First-principles data

Compound	Symmetry	Case	Functional	Remark	Result
monoclinic (P21/c) Hf0.5Zr0.5O2 with Y on 12.5% and Ge on 6.25% of cation sites and compensating vacancies on 3.12% of O sites	-	stress-free, one quasi-random Hf13Zr13Y4Ge2O62 cell	r2SCAN meta-GGA	not checked against measurements	energy relative to the polar orthorhombic Pca2_1 phase -25.0 meV per formula unit
amorphous HfO2 with 6.7 OH groups/nm²	-	Cl atom (bonded to Ti, and to Hf of the surface) of intact adsorbed TiCl4, coverage 0.84 per nm²	r²SCAN ΔSCF on r²SCAN+rVV10 geometries	not checked against measurements; one small patch, and a learned potential made the glass; a bond of the surface opens	ΔEB(Cl 2p3/2) relative to Ti-bonded Cl in TiCl4 gas -2.85 eV; Cl 2p3/2 CLS in the initial-state approximation, relative to Cl bonded to Ti in isolated TiCl4 molecules -1.80 eV; screening contribution to the Cl 2p3/2 binding energy shift with respect to Cl bound to Ti in gaseous TiCl4 -1.05 eV
isolated neutral Cl–Ta atom pair	-	lowest electronic state found, spin-unrestricted	scalar-relativistic r²SCAN	-	⟨S**2⟩ at r = 1.3 Å 1.01; ⟨S**2⟩ at r = 1.4 Å 1.01; ⟨S**2⟩ at r = 1.5 Å 1.01; ⟨S**2⟩ at r = 1.6 Å 1.01; ⟨S**2⟩ at r = 1.8 Å 1.01; ⟨S**2⟩ at r = 2 Å 6.01
the reaction AlH2Cl* → AlH2* + Cl* on Al-terminated γ-TiAl(110)	-	-	harmonic transition-state theory on rev-vdW-DF2	this method missed its lab check on barriers	log10 of the site-normalized backward rate constant in s⁻¹ at unit coverages, 300 °C 11.7; base-10 logarithm of the reactive sticking coefficient at 300 °C 0.0
gas-phase DEA reaction TeO2F2 + e⁻ → TeOF2 + O⁻	-	-	r²SCAN-D4//ωB97X-D3(BJ)	not checked against measurements	thermochemical onset at 0 K 0.48 eV
amorphous InGaZnO_x (In/Ga/Zn molar ratio 1/4/1)	-	O atom (bonded to 2 Ga and 1 Zn at 1.81 to 1.94 Å), defect-free, quenched sample 2	HSE06 on r²SCAN geometries	such values missed their lab check; a learned potential made the glass	¹⁷O quadrupole coupling C_Q (eQV_zz/h) 5.02 MHz
oxygen vacancy with incorporated hydrogen near the interface between amorphous HfO2 and the amorphous InGa3Zn2O8 beneath it	-	0.1 Å into the amorphous HfO2 from interface 2	HISS	one site in one model; not checked against measurements	energy released on binding a free H atom, with the defect in charge state +1 both before and after 2.80 eV
Ba-doped SrTiO3 perovskite (4 Ba replacing Sr per 8 f.u.)	-	one quasi-random cell, (001) film at +1% biaxial strain, space group Ama2, pseudocubic axes a ≤ b	DFT-LDA	the same calculation in r2SCAN+rVV10 missed its lab check; for one orientation of the dopants; the cell is polar, so this may be a frozen ferroelectric's response; r2SCAN+rVV10 missed a lab check of how strain shifts anatase's soft mode; omits the quantum motion that keeps real SrTiO3 non-polar	soft-mode frequency along the a axis 142 1/cm; soft-mode wavenumber along b 142 1/cm; soft-mode wavenumber along c 93 1/cm; fraction of the a-axis ionic permittivity due to the soft mode 0.26; ratio of the soft-mode dielectric strength to the ionic permittivity along b 0.26; soft-mode fraction of the ionic dielectric constant along c 0.45
the aqueous conversion of [Fe(C6H4O2)(OH)(H2O)3] (distorted octahedral, sextet, ligand bound by 2 phenolic O) to [Fe(C6H5O2)(OH)2(H2O)3] (octahedral, sextet, ligand bound by 1 phenolic O, protonated at phenolic O)	-	balanced by liquid water; ligand, in any protonation state: catecholate	PBE0-D3(BJ)/SMD//B3LYP-D4 with no outer waters	not checked against measurements	standard Gibbs free energy change at 25 °C 23.0 kJ mol⁻¹
step in which adsorbed CH2C(CH2)CHO and adsorbed O react to give adsorbed CH2C(CH2)CO and adsorbed OH on Ru(10-11)	-	-	harmonic transition-state theory on optB88-vdW//rev-vdW-DF2	the same calculation in rev-vdW-DF2 missed its lab check on barriers	log10 of the forward rate constant in s⁻¹ at 200 °C, per site at unit coverages -0.9; log10 of the forward rate constant in s⁻¹ at 300 °C, per site at unit coverages 1.6; log10 of the forward rate constant in s⁻¹ at 400 °C, per site at unit coverages 3.3; log10 of the site-normalized backward rate constant in s⁻¹ at unit coverages, 300 °C 5.2
SiHCl* dissociation to SiCl* and H* on NiSi(010) with mixed Ni/Si termination (indexed with b < a < c)	-	-	optB88-vdW//rev-vdW-DF2	not checked against measurements	reaction energy relative to isolated adsorbed species, without coadsorbate interactions -0.29 eV
neutral Si–N bond hydrolysis in Si(OH)3–NHBH2 (SiBN cluster model) in water	-	3 further explicit waters, in pure water, associative path	ωB97M-V/SMD//B3LYP-D4	this method missed its lab check; ωB97M-V's Si-N barriers are far below those from measured etch rates	gas-phase ΔEel part of the activation Gibbs energy at 25 °C 49.1 kJ mol⁻¹; implicit solvation term in ΔG‡ (25 °C) 9.4 kJ mol⁻¹; zero-point energy contribution to the Gibbs free energy of activation at 25 °C 5.5 kJ mol⁻¹; thermal enthalpy term in the activation free energy at 25 °C -5.8 kJ mol⁻¹; −TΔ‡S (25 °C) 53.7 kJ mol⁻¹
isolated neutral Al–Sb atom pair	-	lowest electronic state found, positive if the Sb end is positive	scalar-relativistic r²SCAN	-	dipole moment function μ(R) at R = 0.6 Å 0.30 D; dipole moment function μ(R) at R = 0.7 Å -0.06 D; dipole moment function μ(R) at R = 0.8 Å 0.01 D; dipole moment function μ(R) at R = 0.9 Å -0.25 D; dipole moment function μ(R) at R = 1 Å -0.51 D; dipole moment function μ(R) at R = 1.1 Å -0.70 D
beta-SiC	-	tellurium substitutional on carbon (Te_C), charge +2, no free-carrier scattering	r²SCAN + T-matrix and Boltzmann transport	this method missed its lab check on dopants that give free carriers; the defect's scattering is probably a little low; may not be converged in the phonon mesh; rough, as it's largely extrapolated to long waves	300 K lattice thermal conductivity at a defect density of 1E21 cm-3 55.7 W m-1 K-1
amorphous InGaZnO_x (In/Ga/Zn molar ratio 5/1/3)	-	O atom (bonded to 3 In and 1 Zn; 3.02 Å from the defect) at an O vacancy (charge 0; the missing O was bonded to 4 In; nearest metals In at 1.7 Å, In at 1.9 Å, In at 2.1 Å, In at 2.6 Å and Zn at 3.2 Å)	HSE06 on r²SCAN geometries	such values missed their lab check; a learned potential made the glass; it may ionize in a larger cell	¹⁷O quadrupole coupling C_Q (eQV_zz/h) 2.90 MHz
gaseous AlEtCl	-	name: chloro(ethyl)aluminium	ωB97M-V without VV10//ωB97X-D3(BJ)	not checked against measurements	α_iso (static, electronic) 11.5 Å^3
gas-phase reaction AlF2I → AlF2 + I	-	-	RPBE//PBE0-D3(BJ)	not checked against measurements	reaction enthalpy at 298 K 297.0 kJ mol⁻¹
bare Co(0001) surface	-	F atom (in F5Mo; bonded to Mo) of the adsorbed product of the step MoF6 → MoF5* + F*, coverage 1.19 per nm²	r²SCAN ΔSCF on r²SCAN+rVV10 geometries	not checked against measurements; the product may have lower forms	F 1s core-level shift (CLS) from F bound to Mo in gas-phase MoF6 after conversion to the vacuum scale by adding the adsorbate-free surface's work function -5.00 eV; initial-state contribution to the F 1s core-level shift relative to F bonded to Mo in gas-phase MoF6, with the work function of the adsorbate-free surface added -2.32 eV; final-state component ΔE_final of the F 1s shift from F bonded to Mo in MoF6 gas, after addition of the work function of the surface without adsorbate -2.68 eV
a 4-atom Sb cluster on α-cristobalite SiO2(101) with 4.9 single silanols per nm²	-	lowest form found, unreacted with the surface	HSE06+D3(BJ)//r²SCAN+rVV10	the same calculation in r2SCAN+rVV10 missed its lab check	island binding energy per atom with respect to well-separated adatoms (> 0 if bound) 2.17 eV; Eb = (E_slab + n E_atom − E_cluster/slab)/n 2.47 eV; dissociation energy into adsorbed 2-atom and 2-atom clusters 3.13 eV
Be-substituted ZnO in the zinc blende structure, with a Be cation site fraction of 41.7%	-	stress-free, one quasi-random Zn28Be20O48 cell	r²SCAN+rVV10	not checked against measurements	cell parameter a 4.220 Å
Σ = 11 (332) symmetrical [1-10] tilt boundary in f.c.c. iridium	-	-	r2SCAN meta-GGA	-	shortest Ir-Ir contact 2.52 Å
the reactant complex of the gas-phase protolysis HfI4 + CH3OH → Hf(CH3O)I3 + HI	-	singlet	ωB97M-V//ωB97X-D3(BJ)	not checked against measurements	H_rel (298 K, separated reactants as zero) -78.6 kJ mol⁻¹
electron attachment to an isolated BH(OH) molecule with dissociation into neutral BH and the OH⁻ anion	-	-	CCSD(T)//ωB97X-D3(BJ)	not checked against measurements	thermochemical onset at 0 K 3.66 eV
Ta(NH2)Br2* → Ta(NH)Br2* + H* on the N-terminated ε-TaN(10-11) surface	-	-	rev-vdW-DF2	this method missed its lab check	barrier height from the adsorbed reactant to the transition state 0.83 eV
(100) surface of fcc rhodium covered by an ordered hydrogen overlayer of one atom per primitive surface cell	-	primitive surface cell	PBEsol + Boltzmann transport	the same calculation in r2SCAN missed its lab check; the layer's order was imposed; the layer has no moiré or disorder to scatter from	1 − p, with p the Fuchs specularity parameter (0 for specular reflection) 0.300; resistivity increase due to surface scattering times film thickness, per surface, for thick films 2.01 μΩ cm nm
amorphous ternary oxide containing indium and gallium in a mole ratio of 1 to 2	-	O atom (bonded to 1 In and 2 Ga; 3.95 Å from the defect) at interstitial H (charge -1; as H on metal; nearest metals In at 1.9 Å, In at 1.9 Å, Ga at 2.7 Å, Ga at 2.8 Å and Ga at 3.3 Å)	r2SCAN meta-GGA	such values missed their lab check; a learned potential made the glass; usually not the lowest form at this charge	¹⁷O quadrupole coupling C_Q (eQV_zz/h) 4.23 MHz; asymmetry parameter of the nuclear quadrupole interaction 0.76
(2×1)-reconstructed Si(100) surface with each dimer atom capped by a single Cl	-	etch step (*Si)2(*SiCl)SnCl + HCl(g) → (*Si)(*SiCl)SnCl2 + *SiH (HCl breaking the Sn-Si back bond; Sn in place of the reacting Si atom), 1.18 nm² cell	RPBE//r²SCAN+rVV10	not checked against measurements	reactant adsorption energy (negative if bound) 0.03 eV; ΔE_rxn from isolated reactants to product 0.94 eV
ZrSi2	Cmcm	F on Zr's site	r2SCAN meta-GGA	not checked against measurements; a host atom left its site as it relaxed	formation energy relative to the most stable F site in the extreme Zr-rich limit, where a native defect has zero formation energy 3.70 eV; formation energy relative to the most stable F site in the extreme Si-rich limit, where a native defect has zero formation energy 0.00 eV; formation energy relative to the most stable F site, at the midpoint of the chemical potential range 1.35 eV
Ru-segregated Mo(001)/TiN(001) coincidence interface	-	one solute atom per 0.79 nm², matched at 8:9 surface cells, rotated by 45°, TiN strained by -0.7% and -0.7%	GGA-PBEsol	not checked against measurements; an idealized interface, with no sites tried inside the TiN	solute segregation energy to the lowest-energy site from a substitutional site in bulk Mo (negative if bound) -1.84 eV
free-standing (100) slab of polar orthorhombic (Pca21) ZrO2 with 6 cation layers	-	polar axis c, 1×2 cell, bare, doped with 1 La for Zr and 1 interstitial H per 51 Å² cell, dopants in the middle layers	r²SCAN+rVV10	not checked against measurements	average effective coordination number of La 6.8; average length of the bonds formed by lanthanum 2.399 Å; mean QTAIM charge of La 2.17 e; distance between the closest pair of La and H atoms 2.65 Å; mean Δ(bond vector) far from dopants 0.06 Å
Si-O bond-breaking step for hydrogen silsesquioxane (cluster model SiH3-OSiH3) reacting with HF in water	-	3 further explicit waters, etchant at 1 mol/L, associative path	ωB97M-V/C-PCM//B3LYP-D4	this method missed its lab check; the change with temperature is unreliable	log₁₀(k_TST/s⁻¹) per bond (80 °C, [etchant] = 1 M) 2.2
interstitial H in amorphous Ga-Zn oxide (Ga:Zn = 1:2)	-	mean over 3 sites with 1 Ga around the site	HSE06 hybrid DFT	a learned potential made the glass; not checked against measurements; in r2SCAN it would probably ionise first at some sites; a larger cell would probably lower r2SCAN's barrier at some sites	minimum barrier for a single hop converting M–H to hydroxyl, q = -1 1.62 eV